Computed values

- tetragonal Lu4HfN5 [I4/mmm, tetragonal]: DFT-r2SCAN mass density 12.27 g cm⁻³, formation energy ΔEcp relative to the most competing phases 22 meV/atom, energy of cohesion 6.81 eV per atom, density of states at the Fermi energy 0.12 per eV per atom
- orthorhombic Ho2Rh3Si5 [Ibam, orthorhombic]: DFT-r2SCAN mass density 8.01 g cm⁻³, formation energy ΔEcp relative to the most competing phases -20 meV/atom, density of states at the Fermi energy 0.37 per eV per atom
- KNa2P3O9 [P-1]: DFT-r2SCAN mass density 2.69 g cm⁻³, formation energy ΔEcp relative to the most competing phases 1 meV/atom, energy of cohesion 5.00 eV per atom
- orthorhombic PdGeS [Pca21, orthorhombic]: DFT-r2SCAN mass density 6.77 g cm⁻³, formation energy ΔEcp relative to the most competing phases -29 meV/atom, energy of cohesion 4.14 eV per atom
- tetragonal SrPd4P3 [P4/mmm, tetragonal]: DFT-r2SCAN mass density 7.52 g cm⁻³, formation energy ΔEcp relative to the most competing phases 54 meV/atom, energy of cohesion 4.26 eV per atom, density of states at the Fermi energy 0.52 per eV per atom
- LiMgGa4 [P-3m1]: DFT-r2SCAN mass density 4.79 g cm⁻³, formation energy ΔEcp relative to the most competing phases 108 meV/atom, energy of cohesion 2.57 eV per atom, density of states at the Fermi energy 0.33 per eV per atom
- trigonal Mn2Co3Al [P-3m1, trigonal]: DFT-r2SCAN mass density 7.63 g cm⁻³, formation energy ΔEcp relative to the most competing phases 33 meV/atom, energy of cohesion 4.31 eV per atom, density of states at the Fermi energy 0.52 per eV per atom
- Hf36MoSn18P17 [P-3m1]: DFT-r2SCAN mass density 10.26 g cm⁻³, formation energy ΔEcp relative to the most competing phases 115 meV/atom, energy of cohesion 5.68 eV per atom, density of states at the Fermi energy 0.58 per eV per atom
- trigonal Li3YCu8 [P3m1, trigonal]: DFT-r2SCAN mass density 6.04 g cm⁻³, formation energy ΔEcp relative to the most competing phases 18 meV/atom, energy of cohesion 3.43 eV per atom, density of states at the Fermi energy 0.40 per eV per atom
- monoclinic Th2C2Te [C2/c, monoclinic]: DFT-HSE06 mass density 9.48 g cm⁻³, formation energy ΔEcp relative to the most competing phases -76 meV/atom
- cubic Sc2RhGa [Fm-3m, cubic]: DFT-r2SCAN mass density 6.17 g cm⁻³, formation energy ΔEcp relative to the most competing phases 61 meV/atom, energy of cohesion 4.90 eV per atom, density of states at the Fermi energy 0.50 per eV per atom
- orthorhombic LiHg2AlTe4 [Pmn21, orthorhombic]: r2SCAN+rVV10 mass density 6.11 g cm⁻³, formation energy ΔEcp relative to the most competing phases 7 meV/atom, energy of cohesion 2.58 eV per atom
- tetragonal Mg2ZrCu [I4/mmm, tetragonal]: DFT-r2SCAN mass density 4.41 g cm⁻³, formation energy ΔEcp relative to the most competing phases 15 meV/atom, energy of cohesion 3.33 eV per atom, density of states at the Fermi energy 0.47 per eV per atom
- 6H-Ba3NiRu2O9: DFT-r2SCAN mass density 6.73 g cm⁻³, formation energy ΔEcp relative to the most competing phases -63 meV/atom, energy of cohesion 5.34 eV per atom
- tetragonal Be2PbSiP4 [I-4, tetragonal]: DFT-r2SCAN mass density 4.19 g cm⁻³, formation energy ΔEcp relative to the most competing phases 126 meV/atom, energy of cohesion 3.83 eV per atom
- MgPd4Si2 [P42/mnm], no spin: DFT-r2SCAN mass density 7.66 g cm⁻³, energy of cohesion 4.51 eV per atom, density of states at the Fermi energy 0.428 per eV per atom
- orthorhombic HfBeBi [Cmcm, orthorhombic]: r2SCAN+rVV10 mass density 10.56 g cm⁻³, formation energy ΔEcp relative to the most competing phases -28 meV/atom, energy of cohesion 4.66 eV per atom, density of states at the Fermi energy 0.32 per eV per atom
- K2HfO3 [P63/mcm]: DFT-r2SCAN mass density 5.58 g cm⁻³, formation energy ΔEcp relative to the most competing phases -25 meV/atom, energy of cohesion 5.49 eV per atom
- AgIrS2 [P21/m]: DFT-r2SCAN mass density 7.71 g cm⁻³, formation energy ΔEcp relative to the most competing phases -3 meV/atom, energy of cohesion 4.37 eV per atom
- Sc2Cu3 [Cmcm]: DFT-r2SCAN mass density 5.69 g cm⁻³, formation energy ΔEcp relative to the most competing phases 59 meV/atom, energy of cohesion 4.14 eV per atom, density of states at the Fermi energy 0.70 per eV per atom
- cubic scandium sesquioxide: DFT-r2SCAN mass density 3.85 g cm⁻³, energy of cohesion 7.17 eV per atom; vs expt.: density 3.864 g/cm³ (body-centred cubic), cohesive energy 7.07 eV per atom (heats of formation)
- Th2NiSi3 [Fmmm]: DFT-r2SCAN mass density 8.44 g cm⁻³, formation energy ΔEcp relative to the most competing phases -51 meV/atom, energy of cohesion 5.97 eV per atom, density of states at the Fermi energy 0.28 per eV per atom
- tetragonal CaPdIn5 [P4/mmm, tetragonal]: DFT-PBEsol mass density 7.38 g cm⁻³, formation energy ΔEcp relative to the most competing phases 2 meV/atom, density of states at the Fermi energy 0.37 per eV per atom
- triclinic Sr13Ir2 [P-1, triclinic]: DFT-r2SCAN mass density 3.45 g cm⁻³, formation energy ΔEcp relative to the most competing phases 11 meV/atom, energy of cohesion 2.64 eV per atom, density of states at the Fermi energy 0.73 per eV per atom